First-principles data

monoclinic RbVO2(SO4)·3H2O (P21, #4)
functional: DFT (r2SCAN)
E(VB) − E(VB−1): 0.00 eV

hexagonal InMn3Sb5 (P6/mmm, #191)
functional: DFT (r2SCAN)
size of the spin moment per manganese atom with spin-orbit interaction included: 3.27 μB

triclinic C26H22N6S8 (P-1, #2)
functional: r²SCAN+rVV10
volume per atom: 12 Å^3/atom

rhombohedral HISeZr (R3m, #160)
functional: DFT (r2SCAN)
non-SOC r2SCAN band gap: 1.83 eV

beta-BrHfN
functional: r²SCAN+rVV10
mean Bader atomic volume of hafnium: 11.2 Å3
mean Bader atomic volume of nitrogen: 13.1 Å3
mean Bader atomic volume of bromine: 30.7 Å3

tetragonal Rh2Ta5V (P-4m2, #115)
functional: DFT (r2SCAN)
elastic constant C11: 469 GPa
elastic constant C12: 115 GPa
elastic constant C13: 123 GPa
elastic constant C33: 459 GPa
elastic constant C44: 88.5 GPa
elastic constant C66: 86.1 GPa

orthorhombic FePRe (Pnma, #62)
functional: DFT (r2SCAN)
ε_2^inter(3 eV): 18
ε_2^inter(5 eV): 13

rhombohedral BaO8P2Zn2 (R-3, #148)
functional: DFT (r2SCAN)
Zn quadrupolar coupling constant C_Q (absolute value): 3.02 MHz
highest-frequency Zn NQR line: 0.906 MHz
V_zz(P): -2.75 ×10²¹ V/m²
asymmetry parameter of the electric field gradient at P: 0.00

monoclinic C8H12Cl2N6O4 (C2/c, #15)
functional: hybrid DFT (HSE06)
theoretical direct gap E_g^dir: 2.51 eV
theoretical E_g (with SOC): 2.45 eV

Y2ZrNi9 (R-3m)
functional: DFT (r2SCAN)
modulus of rigidity (G): 64.7 GPa
E-modulus: 170 GPa
negative ratio of transverse to axial strain: 0.32
ρ_calc: 8.04 g/cc
incompressibility K: 155 GPa
universal anisotropy factor A_U: 0.16

Zr2Ni2AlSb (I-42d)
functional: DFT (r2SCAN)
V_zz(Sb): 2.78 ×10²¹ V/m²
asymmetry parameter of the electric field gradient at Sb: 0.00
Sb quadrupolar coupling constant C_Q (absolute value): 36.5 MHz
highest-frequency Sb NQR line: 11.0 MHz

tetragonal IrRh2Ti (P4/mmm, #123)
functional: DFT (r2SCAN)
average Ti Bader charge: 1.59 e
average Rh Bader charge: -0.41 e
average Ir Bader charge: -0.76 e

monoclinic CoSSe2Y4 (P2/m, #10)
functional: DFT (r2SCAN)
ρλ product along the least favorable axis: 994 ×10⁻¹⁶ Ω m²

tetragonal Al4O12Sb2Sr (I4/m, #87)
functional: DFT (r2SCAN)
m*_DOS (electrons): 0.44 m_e
effective DOS N_c (T = 300 K): 7.4e+18 cm^-3
splitting between the lowest and second-lowest conduction bands: 1.16 eV
hole effective mass: 2.0 m_e
m*_DOS,h: 1.9 m_e
N_V (300 K): 6.4e+19 cm^-3

monoclinic NiPTi (P21/m, #11)
functional: DFT (r2SCAN)
Drude plasma frequency: 1.76 eV
rms electron group velocity at E_F: 1.39 ×10⁵ m/s
ρ_0 × λ: 24.5 ×10⁻¹⁶ Ω m²
lowest Drude plasma frequency: 1.60 eV
ω_p,max: 1.88 eV
product of resistivity and electron mean free path along the most favourable axis: 21.9 ×10⁻¹⁶ Ω m²

Ag2Sc2USe6 (C2/m)
functional: r²SCAN+rVV10
theoretical direct gap E_g^dir: 0.76 eV
theoretical E_g (with SOC): 0.70 eV

tetragonal Ni2Sc3Zn (P4/mmm, #123)
functional: DFT (r2SCAN)
Zn quadrupolar coupling constant C_Q (absolute value): 1.56 MHz
highest-frequency Zn NQR line: 0.469 MHz

TlCuNpS3 (Cmcm)
functional: DFT (r2SCAN)
enthalpy of formation: -1.2 eV/atom

BaNi6Ga12 (R-3m)
functional: DFT (r2SCAN)
mean Bader atomic volume of barium: 25.3 Å3
mean Bader atomic volume of nickel: 14.2 Å3
mean Bader atomic volume of gallium: 15.4 Å3

rhombohedral BiLa2S (R-3m, #166)
functional: r²SCAN+rVV10
lanthanum 5d occupation number per atom: 2.0
lanthanum 4f occupation number per atom: 0.2
occupied La 4f band center relative to the Fermi level: -1.93 eV
bismuth 6s occupation number per atom: 1.5
occupied Bi 6s band center relative to the Fermi level: -10.63 eV
bismuth 6p occupation number per atom: 3.6

monoclinic F7KO4Re2 (P2/c, #13)
functional: r²SCAN+rVV10
elastic constant C11: 38.5 GPa
elastic constant C12: 13.8 GPa
elastic constant C13: 14.8 GPa
elastic constant C22: 38.0 GPa
elastic constant C23: 12.2 GPa
elastic constant C33: 40.5 GPa

As4Cu12S13 tennantite
functional: DFT (r2SCAN)
μ_0M: 0.039 T
Fermi-level spin polarization: -54 %

HoNi4P2 (P42/mnm)
functional: DFT (r2SCAN)
volume per atom: 13 Å^3/atom

rhombohedral PdRh2Ru (R-3m, #166), 99Ru Mössbauer spectroscopy
functional: DFT (r2SCAN)
isomer shift at Ru nuclei with respect to a metallic Ru absorber: 0.00 mm/s
eQV_zz(Ru): 0.14 mm/s
V_zz(Ru): 1.78 ×10²¹ V/m²
asymmetry parameter of the electric field gradient at Ru: 0.00

hexagonal ordered HfI1.5Br1.5 (P-62m, #189)
functional: r²SCAN+rVV10
I quadrupolar coupling constant C_Q (absolute value): 261 MHz
highest-frequency I NQR line: 70.2 MHz
V_zz(Br): -13.9 ×10²¹ V/m²
asymmetry parameter of the electric field gradient at Br: 0.47
Br quadrupolar coupling constant C_Q (absolute value): 104 MHz
highest-frequency Br NQR line: 53.6 MHz

monoclinic AlRbTe4Th (P21/m, #11)
functional: r²SCAN+rVV10
Al quadrupolar coupling constant C_Q (absolute value): 2.91 MHz
highest-frequency Al NQR line: 0.779 MHz
V_zz(Th): -27.6 ×10²¹ V/m²
asymmetry parameter of the electric field gradient at Th: 0.91
Th quadrupolar coupling constant C_Q (absolute value): 2075 MHz
highest-frequency Th NQR line: 557 MHz

orthorhombic Mg11Mn2O13 (Immm, #71)
functional: r²SCAN+U shifted to the HSE06 gap
long-wavelength refractive index: 1.76
high-frequency relative permittivity: 3.08
n at 589 nm: 1.78
birefringence in the long-wavelength limit: 0.014
refractive-index anisotropy at 589 nm: 0.016
Abbe coefficient: 52

monoclinic B4CuO10Sc2 (P21/c, #14)
functional: r²SCAN+U
mean Bader atomic volume of copper: 8.8 Å3
mean Bader atomic volume of scandium: 8.6 Å3
mean Bader atomic volume of boron: 1.2 Å3
mean Bader atomic volume of oxygen: 11.2 Å3

monoclinic C3CsN3O (P21/c, #14)
functional: hybrid DFT (HSE06)
theoretical direct gap E_g^dir: 3.85 eV
theoretical E_g (with SOC): 3.76 eV

triclinic C11H9Cl2NO5 (P-1, #2)
functional: r²SCAN+rVV10
effective mass of electrons: 36.00 m_e

orthorhombic CoK2O3 (Cmcm, #63)
functional: r²SCAN+U
average K Bader charge: 0.84 e
average Co Bader charge: 1.62 e
average O Bader charge: -1.10 e

monoclinic CsRbSSe2Ti (C2/m, #12)
functional: r²SCAN+rVV10 shifted to the HSE06 gap
long-wavelength refractive index: 2.10
high-frequency relative permittivity: 4.40
n at 589 nm: 2.28
birefringence in the long-wavelength limit: 0.209
refractive-index anisotropy at 589 nm: 0.244
direct absorption onset at α = 1 μm⁻¹: 2.31 eV